DFT-r2SCAN predicts that La₃NiPd₂Sn₃ intermetallic [P-62m, hexagonal] has a volume of 23.4 Å³/atom.